* trigonal YSc2N3 (P-3m1, #164), (0001) biaxial strain, ε = +0.5%: DFT-PBE density of electronic states g(E) within roughly 0.4 eV on either side of the Fermi level 0.037 states/eV per atom
* orthorhombic Ti3Co2Ni2Si5 (Pmm2, #25), (001) in-plane biaxial strain of +3%, no out-of-plane cell relaxation: WC density of electronic states g(E) within roughly 0.4 eV on either side of the Fermi level 0.449 states/eV per atom
* orthorhombic ordered HgSnSTe0.5Se0.5 (Pmm2, #25): DFT-PBEsol density of electronic states g(E) within roughly 0.4 eV on either side of the Fermi level 0.351 states/eV per atom
* orthorhombic WNiSi (Amm2, #38): DFT-PBE density of electronic states g(E) within roughly 0.4 eV on either side of the Fermi level 0.609 states/eV per atom
* Mo2SeTe3 (P21/m): vdW-DF-cx density of electronic states g(E) within roughly 0.4 eV on either side of the Fermi level 0.357 states/eV per atom
* trigonal ordered Ta0.5Nb0.5N (P3m1, #156), 20 GPa: DFT-PBEsol density of electronic states g(E) within roughly 0.4 eV on either side of the Fermi level 0.291 states/eV per atom
* CuO (P63/mmc), +3% biaxial strain in the (0001) plane: DFT (LDA) (remark: doubtful: it relaxed to a cell whose proportions differ from the given one's by over 8%) density of electronic states g(E) within roughly 0.4 eV on either side of the Fermi level 1.038 states/eV per atom, energy relative to the unstrained structure 26.36 meV per atom, average in-plane stress (σxx + σyy)/2 (tensile > 0) 11.76 GPa
* trigonal TiMoN2 (P3m1, #156): DFT (r2SCAN) density of electronic states g(E) within roughly 0.4 eV on either side of the Fermi level 0.420 states/eV per atom
* hexagonal HfSi (hafnium monosilicide) (P6_3/mmc, #194), initially wurtzite: DFT-PBE density of electronic states g(E) within roughly 0.4 eV on either side of the Fermi level 0.228 states/eV per atom, relative total energy (Cmmm phase taken as zero) 304.1 meV per atom
* CdI2-type iron diiodide, (0001) biaxial strain, ε = -3%: rev-vdW-DF2 (remark: doubtful: the average over energy may be far from the value at the Fermi level itself, and can even change the other way) density of electronic states g(E) within roughly 0.4 eV on either side of the Fermi level 1.070 states/eV per atom
* tetragonal In6GaP5As2 (I4mm, #107), (001) in-plane biaxial strain of +2.4%, no out-of-plane cell relaxation: DFT (r2SCAN) (remark: doubtful: the average over energy may be far from the value at the Fermi level itself, and can even change the other way) density of electronic states g(E) within roughly 0.4 eV on either side of the Fermi level 0.426 states/eV per atom
* monoclinic FeCd13 (C2/m, #12), under uniaxial strain of -3% in the [010] direction: DFT-PBEsol density of electronic states g(E) within roughly 0.4 eV on either side of the Fermi level 0.399 states/eV per atom, spin polarization near the Fermi level -28.65 %, maximum atom-resolved spin moment 2.179 μB, applied uniaxial stress (σ > 0 for tension) -1.025 GPa
* CoPdSi4 (R-3m), -1% uniaxial strain along [0001]: DFT-PBEsol (remark: doubtful: the average over energy may be far from the value at the Fermi level itself, and can even change the other way) density of electronic states g(E) within roughly 0.4 eV on either side of the Fermi level 0.226 states/eV per atom
* trigonal InBiS (P3m1, #156): DFT-PBE density of electronic states g(E) within roughly 0.4 eV on either side of the Fermi level 0.415 states/eV per atom
* trigonal ordered HfS0.5SeTe0.5 (P3m1, #156), P3m1 ordered phase, 40% dissimilar pairs: PBE+D3(BJ) density of electronic states g(E) within roughly 0.4 eV on either side of the Fermi level 0.194 states/eV per atom, total energy with respect to the P3m1 configuration with 20% unlike-atom pairs 0.077 meV per atom
* orthorhombic NbW2MoS8 (Pmm2, #25), at the lattice parameters of NbW2MoSe8: optB86b-vdW density of electronic states g(E) within roughly 0.4 eV on either side of the Fermi level 0.226 states/eV per atom